DFT (PBEsol) predicts that perovskite SrHfO3:Sc,F (1 Sc_Hf + 1 F_O per 8 f.u.) (stress-free P1 cell, most stable ordering found, pseudocubic frame with a ≤ b ≤ c) (remark: the same calculation in r2SCAN+rVV10 missed its lab check) has a frequency of the a-polarised soft phonon of 135 cm-1, a soft-mode frequency along the b axis of 127 cm-1, a soft-mode frequency along the c axis of 194 cm-1, an a-axis soft-mode contribution normalized to the a-axis ionic dielectric constant of 0.11, a soft-mode share of the b-axis lattice permittivity of 0.11 and a soft-mode fraction of the ionic dielectric constant along c of 0.11.